Calculated properties

WMoO<sub>6</sub>, ultrathin sheet, ε<sub>biax</sub> = +1.5% in plane; PBE (remark: doubtful); strain energy 6.618 meV/atom
In<sub>3</sub>AlP<sub>2</sub>As<sub>2</sub> (space group #8), +4.5% equibiaxial strain in (100); PBEsol; strain energy 39.21 meV/atom; avg. in-plane stress (+ = tension) 5.314 GPa
ZrTi3Si3Ge (space group Pm), +1.5% biaxial strain in the (010) plane, other dimensions held; PET-OMAD-S (machine-learned potential); strain energy 6.698 meV/atom; avg. in-plane stress (+ = tension) 4.460 GPa
Cu3CSe (space group Pmmm), +1.5% uniaxial strain along [100]; SevenNet-l3i5 (machine-learned potential); strain energy 0.991 meV/atom; uniaxial normal stress (compression negative) 1.461 GPa
Nb2VN3 (space group P-6m2), +2.4% biaxial strain in the (0001) plane; CHGNet 0.3.0 (machine-learned potential); strain energy 11.78 meV/atom; avg. in-plane stress (+ = tension) 7.366 GPa
CdZnO<sub>2</sub> (space group #160), under biaxial strain of +2% in the (0001) plane, other dimensions fixed; PBEsol; strain energy 8.667 meV/atom; avg. in-plane stress (+ = tension) 5.022 GPa
HfZr<sub>2</sub>TiO<sub>8</sub> (space group #6), under biaxial strain of -1.5% in the (010) plane, other dimensions fixed; PBE; strain energy 6.793 meV/atom; avg. in-plane stress (+ = tension) -6.127 GPa
K<sub>2</sub>TaNbO<sub>6</sub> (space group #99), under biaxial strain of +1.6% in the (001) plane, other dimensions fixed; PET-MAD-S 1.6+D3(BJ) (machine-learned potential); strain energy 8.469 meV/atom; avg. in-plane stress (+ = tension) 6.417 GPa
W<sub>3</sub>Se<sub>5</sub>S, ultrathin sheet, ε<sub>biax</sub> = +0.5% in plane; PET-OMat-S (machine-learned potential); strain energy 0.694 meV/atom; average in-plane stress (tensile positive) 0.702 N/m
GeSi<sub>5</sub>N<sub>8</sub> (space group #82), +3% equibiaxial strain in (100); PBEsol; strain energy 19.06 meV/atom; avg. in-plane stress (+ = tension) 10.39 GPa
Sn2Ge3Se5 (space group C2/m), +2% biaxial strain in the (001) plane; PBEsol; strain energy 6.414 meV/atom; avg. in-plane stress (+ = tension) 2.214 GPa
NaGe5 (space group P-421m), +1% uniaxial strain along [110]; LDA (remark: doubtful); strain energy 0.784 meV/atom
anatase TiO<sub>2</sub>, +2% equibiaxial strain in (001); PET-MAD-S 1.6 (machine-learned potential); strain energy 8.056 meV/atom; avg. in-plane stress (+ = tension) 5.653 GPa
Mo<sub>3</sub>CrN<sub>4</sub> (space group #164), +1.6% axial strain along [1-100] at fixed cross-section; MACE-MPA-0 (machine-learned potential); strain energy 4.678 meV/atom; uniaxial normal stress (compression negative) 9.456 GPa
γ-SnF<sub>2</sub>, -1% equibiaxial strain in (001); PET-OMat-S (machine-learned potential); strain energy 0.311 meV/atom; avg. in-plane stress (+ = tension) -0.258 GPa
Pb<sub>2</sub>ZrTiO<sub>6</sub> (space group #25), under biaxial strain of -2.25% in the (001) plane, other dimensions fixed; PBE; strain energy 13.51 meV/atom; avg. in-plane stress (+ = tension) -7.079 GPa
hexagonal Laves phase TaCr<sub>2</sub>, under biaxial strain of +2.4% in the (11-20) plane, other dimensions fixed; PET-OMAD-S (machine-learned potential); strain energy 19.56 meV/atom; avg. in-plane stress (+ = tension) 9.474 GPa
AuSbTe2 (space group R3m), -4.5% biaxial strain in the (11-20) plane, other dimensions held; PBE (remark: doubtful); strain energy 50.21 meV/atom
In<sub>2</sub>GeSiO<sub>7</sub> (space group #8), +0.75% equibiaxial strain in (100); PBE; strain energy 0.862 meV/atom; avg. in-plane stress (+ = tension) 1.399 GPa
InAlSb<sub>2</sub> (space group #156), +0.75% uniaxial deformation along [11-20]; PET-MAD-S 1.6 (machine-learned potential); strain energy 0.347 meV/atom; uniaxial normal stress (compression negative) 0.479 GPa
ScAlO3 (space group C2/m), -2.25% uniaxial strain along [100]; rigid-ion Morse (force field); strain energy 3.406 meV/atom; uniaxial normal stress (compression negative) -4.329 GPa
MgGaAlO<sub>4</sub> (space group #74), -1.5% equibiaxial strain in (001); PBEsol; strain energy 3.451 meV/atom; avg. in-plane stress (+ = tension) -3.554 GPa
cubic perovskite SrZrO<sub>3</sub>, +3% equibiaxial strain in (111); rigid-ion Morse (force field); strain energy 21.92 meV/atom; avg. in-plane stress (+ = tension) 7.963 GPa
Pb2SSe, sheet, +0.75% biaxial strain in its plane; WC; strain energy 1.146 meV/atom; average in-plane stress (tensile positive) 0.540 N/m
alpha-Si<sub>3</sub>N<sub>4</sub>, -2.4% equibiaxial strain in (10-10); PBE (remark: doubtful); strain energy 18.35 meV/atom
pseudobrookite Fe<sub>2</sub>TiO<sub>5</sub>, +3% equibiaxial strain in (100); rigid-ion Morse (force field); strain energy 14.51 meV/atom; avg. in-plane stress (+ = tension) 6.601 GPa
PtCuAl<sub>2</sub> (space group #10), +1.5% equibiaxial strain in (001); MACE-MPA-0 (machine-learned potential); strain energy 4.834 meV/atom; avg. in-plane stress (+ = tension) 3.487 GPa
Pb2InNbO6 (space group Amm2), -2% biaxial strain in the (100) plane; PBE; strain energy 4.757 meV/atom; avg. in-plane stress (+ = tension) -2.432 GPa
ZnO, ultrathin sheet, ε<sub>biax</sub> = +0.75% in plane; PBE+D4+U; strain energy 2.138 meV/atom; average in-plane stress (tensile positive) 1.258 N/m
CuSiP<sub>2</sub> (space group #122), under biaxial strain of +2.4% in the (001) plane, other dimensions fixed; PBE (remark: doubtful); strain energy 12.02 meV/atom
BiSbTe3 (space group R3m), -2.25% biaxial strain in the (0001) plane; PBE+D3(BJ); strain energy 7.226 meV/atom; avg. in-plane stress (+ = tension) -1.617 GPa
In<sub>4</sub>NPAs<sub>2</sub> (space group #8), under biaxial strain of +2.4% in the (001) plane, other dimensions fixed; PBEsol; strain energy 11.81 meV/atom; avg. in-plane stress (+ = tension) 3.240 GPa